Simulation summary

* PuAl4 (I4/mmm): r2SCAN largest atomic moment 5.29 μB, magnetisation 0.00 T, size of the spin polarisation at Fermi level 0.0 %, lead of parallel spins over the best other order -52 meV per magnetic atom